When an ordered monolayer of the alcohol C12H26O (R-OH → RO* + ½ H2, R = dodecyl) on bare Cu(111) is calculated with rev-vdW-DF2 (remark: this kind of calculation missed its lab check), the packing density with the lowest energy per molecule (out of 3.64, 4.55 and 5.21) is 3.64 molecules/nm². When an ordered monolayer of the phosphonic acid C11H26NO3P (R-PO(OH)2 → RPO3H* + H*, R = 11-aminoundecyl, H* on a surface anion) on bare (-111) surface of the monoclinic polymorph of HfO<sub>2</sub> is calculated with rev-vdW-DF2 (remark: this kind of calculation missed its lab check; at one density or more, a proton has passed between the heads, so the equation gives their average form; at one density or more, protons moved, so the layer isn't quite the equation's product), the packing density with the lowest energy per molecule (out of 2.29 and 4.58) is 2.29 molecules/nm².